r2SCAN on HSE06 geometries gives the Cl–vacancy complex (Cl$_{\mathrm{O}}$–V$_{\mathrm{O}}$) in m-ZrO$_2$ (defect charge 0, S = 1/2, O positions (3 × Zr, d$_{avg}$ = 2.09 Å) and (3 × Zr, d$_{avg}$ = 2.09 Å), ~C1 point symmetry) a total spin population on the Cl atoms of 0.03 electrons, a total spin population on the O atoms of 0.26 electrons and a total spin population on the Zr atoms of 0.71 electrons.
LAK with a full core hole on r2SCAN geometries gives an O atom (neighbours Zn at 1.89 Å (which has 3 O), Zn at 1.91 Å (3 O), Zn at 1.95 Å (4 O), Zn at 2.13 Å (4 O); 2.73 Å from the defect) at an O vacancy (charge +2; the missing O was bonded to 1 Ga and 2 Zn; nearest metals Ga at 2.3 Å, Zn at 2.4 Å, Zn at 2.9 Å, Ga at 2.9 Å and Ga at 3.1 Å) in amorphous gallium zinc oxide with an atomic Ga:Zn ratio of 1:1 (remark: such values missed their lab check; a learned potential made the glass) a change in oxygen K-edge X-ray absorption onset energy from that of the same atom without the defect of -0.16 eV and a centre-of-gravity shift of the O K-edge absorption spectrum with respect to the same atom in the defect-free cell of -0.07 eV.
harmonic transition-state theory on r2SCAN+rVV10//rev-vdW-DF2 predicts that MoI* + H* → Mo* + HI* on the silicon-terminated (110) surface of Mo$_5$Si$_3$ (remark: the same calculation in rev-vdW-DF2 missed its lab check on barriers; the path's real top is probably higher; only an estimate, as no saddle converged) has a log10 of the forward rate coefficient in s⁻¹ per surface site at 200 °C, for unit coverages of the reactants of -18.1, a log10 of the forward rate coefficient in s⁻¹ per surface site at 300 °C, for unit coverages of the reactants of -12.6, a log10 of the forward rate coefficient in s⁻¹ per surface site at 400 °C, for unit coverages of the reactants of -8.7 and a log10 of the reverse rate coefficient in s⁻¹ per surface site at 300 °C, for unit coverages of the reacting species of 11.0.
RPBE on r2SCAN+rVV10 geometries predicts that the Pt(111)/w-AlN(0001)/Pt(111) capacitor in short circuit (8 cation planes thick, fcc Pt strained to fit the film, abrupt single-domain model, with 1 N added for each outermost cation at its top interface, polarized toward the top interface) (remark: not checked against measurements; an electrode reconstructed; an electrode reconstructed in the reference capacitor; includes any change in the interface's reconstruction) has an uncorrected N incorporation energy at the stoichiometric interface, referenced to N$_2$ at 0 K of 1.60 eV per N added.
rev-vdW-DF2 gives a vacancy of B beside O on N's site in free-standing monolayer h-BN (remark: such values missed their lab check) a (0/-1) defect level above the top of the valence band of 1.85 eV and an ε(0/-1) vs. vacuum of -4.12 eV.
DFT (r2SCAN) gives an O atom (bonded to 1 In, 1 Ga and 2 Zn; 2.51 Å from the defect) at an O vacancy (charge 0; the missing O was bonded to 2 Ga and 2 Zn; nearest metals Ga at 1.5 Å, Ga at 1.6 Å, Zn at 2.5 Å, Zn at 2.8 Å and Zn at 3.3 Å) in amorphous In-Ga-Zn oxide (In:Ga:Zn = 1:1:4) (remark: such values missed their lab check; a learned potential made the glass; includes a lasting rearrangement of the glass; the sign means little, as η is near 1) a ¹⁷O quadrupole coupling constant (C_Q) of 1.89 MHz and a quadrupolar asymmetry parameter η$_Q$ of 0.90.
DFT (r2SCAN) predicts that an O atom (bonded to 1 In and 2 Ga; 2.95 Å from the defect) at an O vacancy holding one H (charge -1; as H on metal; the missing O was bonded to 3 Ga; nearest metals Ga at 2.0 Å, Ga at 2.0 Å, Ga at 2.6 Å, In at 3.2 Å and Ga at 3.3 Å) in amorphous indium gallium oxide with an atomic In:Ga ratio of 1:2 (remark: such values missed their lab check; a learned potential made the glass; metals trap two of the electrons, and in HSE06 such forms are almost never as stable as charge +1) has a ¹⁷O quadrupole coupling constant (C_Q) of 5.55 MHz and a quadrupolar asymmetry parameter η$_Q$ of 0.34.
harmonic transition-state theory on r2SCAN+rVV10//rev-vdW-DF2 predicts that the reaction MoO2Br2* → MoO2Br* + Br* on Mo(110) precovered with 3.6 C2H5 per nm² (1.12 nm² cell) (remark: the same calculation in rev-vdW-DF2 missed its lab check on clean surfaces' barriers; the layer rearranges into a higher form than its reference, and a lower one may exist; the saddle has no imaginary mode on a rigid slab; may be too fast, as any rise to the separated fragments isn't counted) has a decadic logarithm of the forward rate coefficient in s⁻¹ at 200 °C of 8.0, a decadic logarithm of the forward rate coefficient in s⁻¹ at 300 °C of 8.9 and a decadic logarithm of the forward rate coefficient in s⁻¹ at 400 °C of 9.5.
DD-r2SCAN gives the Al–vacancy complex (Al$_{\mathrm{Sc}}$–V$_{\mathrm{O}}$) in cubic Sc$_2$O$_3$ (space group Ia-3, #206) (energetically preferred configuration in each charge state) (remark: not checked against measurements) a relaxation volume in charge state 0 of -7.7 Å³, a biaxial strain coefficient of the defect formation energy ((001) plane, tensile positive), lowest value over all orientations, charge state 0 of 84 meV/%, a maximum dE_f/dε over defect orientations for biaxial tensile strain in the (001) plane, charge state 0 of 122 meV/%, a strain derivative of the defect formation energy for uniaxial stress along [110] (tensile strain positive), charge state 0, minimum over defect orientations of 28 meV/% and a dE_f/dε for uniaxial stress ∥ [110] (ε > 0 in tension, q = 0, max. over orientations) of 62 meV/%.
rev-vdW-DF2 gives H adsorbed on the Si-terminated (112) surface of tetragonal WSi$_2$ with 12.9 preadsorbed O atoms per nm² (periodic surface cell of 1.24 square nanometres) (remark: the surface itself rearranges; may include a further rebuilding of the surface) a nearest-neighbour H_ads–W_surf distance of 1.76 Å.
DFT (r2SCAN) predicts that an In atom (neighbours O at 2.10, 2.10, 2.12, 2.12 and 2.13 Å; nearest metal Ga at 3.23 Å; 4.43 Å from the defect) at an O vacancy holding one H (charge 0; as H on metal; the missing O was bonded to 3 Ga and 1 Zn; nearest metals Ga at 1.7 Å, Ga at 1.9 Å, Ga at 2.5 Å, Zn at 2.7 Å and Ga at 3.6 Å) in In-Ga-Zn oxide (amorphous, 1:4:1 metal atomic ratio) (remark: a learned potential made the glass; it may ionize in a larger cell; this form is never the stable one in HSE06) has a site-projected s spin magnetisation (PAW sphere) of 0.003 electrons, an atomic p spin population (PAW sphere) of 0.000 electrons and a net spin of d character in the atom's projector augmented-wave sphere of 0.000 electrons.
LAK on r2SCAN geometries gives bulk CdTe (F-43m) in which 1.56% of the cadmium sites are occupied by lithium (impurity density 2.3×10²⁰ cm⁻³) (regular array of uncharged dopant atoms, r2SCAN+rVV10-optimized cell of the undoped host, spin-orbit effects omitted) (remark: the same calculation in HSE06 missed its lab check) a ΔE$_{BM}$ (pristine host, rigid-band model, equal hole density) of 0.164 eV, a Drude effective mass for an equal density of holes in the rigid bands of the undoped host of 0.604 m0 and an unscreened plasmon energy of the undoped host at matched hole density in the rigid-band approximation (RBA) of 0.718 eV.
rev-vdW-DF2 gives O2 adsorbed on Rh(211) precovered with 1.7 hfac per nm² (1.78 nm² cell, hfac: hexafluoroacetylacetonate) (remark: this method missed its lab check on clean surfaces; the layer has a lower arrangement that the search missed; the search may have missed a lower arrangement of the layer) an adsorption energy (negative values indicate binding) of -2.03 eV.
PBEsol on HSE06 geometries predicts that the B–Hf complex (B$_{\mathrm{Al}}$–Hf$_{\mathrm{Al}}$) in AlN (0 charge state, S = 1/2, symmetry close to C1) has a total spin population on the Al atoms of 0.31 electrons, a total spin population on the B atoms of 0.03 electrons, a total spin population on the Hf atoms of 0.34 electrons and a total spin population on the N atoms of 0.32 electrons.
DFT (r2SCAN) predicts that a Zn atom (bonded to 4 O; 2.51 Å from the defect) at interstitial H (charge +1; as a hydroxyl; nearest metals Zn at 2.4 Å, Zn at 2.5 Å, Zn at 2.5 Å, In at 2.6 Å and Zn at 2.6 Å) in amorphous indium zinc oxide with an atomic In:Zn ratio of 1:2 (remark: not checked against measurements; a learned potential made the glass; without the cell's charged background, about 0.2 eV higher per unit of positive charge; with the core hole its sign may differ) has an initial-state Zn 1s core-level binding energy shift relative to the Zn average in the defect-free film of 0.20 eV and an initial-state Zn 1s core-level binding energy shift relative to the same atom in the defect-free structure of 0.16 eV.
r2SCAN with half a core hole gives an O atom (of a hydroxyl; neighbours Ga at 1.96 Å (which has 5 O), In at 2.15 Å (6 O); H at 0.995 Å; 1.0 Å from the defect) at interstitial H (charge +1; as a hydroxyl; nearest metals Ga at 2.4 Å, Ga at 2.5 Å, In at 2.5 Å, Ga at 2.8 Å and Ga at 2.9 Å) in amorphous In-Ga oxide (In:Ga = 1:5) (1 eV broadening, energy scale calibrated to ZnO's measured peak) (remark: not checked against measurements; a learned potential made the glass) an O K-edge XANES peak height (absolute cross section, peak 1 of 2) of 0.94 Mb and an absolute height of the 2nd of 2 peaks in the oxygen K-edge absorption spectrum of 1.44 Mb.